DFT results

Fe (space group Im-3m, cubic), cleavage through a sheet of As on Fe sites in the (100) plane, 3.22 As per nm² or 1 per 4 primitive cells of the plane, neutral cell, cut between atomic planes 1.39 Å apart by r2SCAN on rescaled PBEsol geometries (remark: not checked against measurements) → relaxed cleavage energy (sum over both faces) 4.13 J/m2
Ru (space group P63/mmc, hexagonal), cleavage through a sheet of Se on Ru sites in the (0001) plane, 3.95 Se per nm² or 1 per 4 primitive cells of the plane, neutral cell, cut between atomic planes 2.13 Å apart by r²SCAN (remark: not checked against measurements) → relaxed cleavage energy (sum over both faces) 3.85 J/m2